{"compound": "WMoGe2Si2", "space_group": "Cm", "system": "biaxially strained by -2% in the (010) plane", "method": "DFT (PBE)", "lattice constant a [Å]": 8.541, "lattice constant b [Å]": 3.320, "lattice constant c [Å]": 12.49, "density [g/cm³]": 9.447, "mean distance to the nearest neighbour [Å]": 2.602, "shortest distance from Mo to its first shell of neighbours [Å]": 2.584}
{"compound": "LaGe2TaO8", "space_group": "I-4m2", "method": "MACE-MPA-0 (machine-learned potential)", "remark": "without LO-TO splitting", "top optical phonon [cm-1]": 836}
{"compound": "Ru3Pt", "space_group": "P-6m2", "system": "biaxially strained by -1.5% in the (0001) plane", "method": "DFT (LDA)", "volume [Å³/atom]": 13.3}
{"compound": "cubic BaZrO3", "system": "starting from the Pm-3m structure", "method": "GW (G0W0 from PBE)", "theoretical smallest direct gap [eV]": 4.789, "experiment": "smallest direct gap = 5.3 eV (cubic perovskite, Gamma-Gamma)"}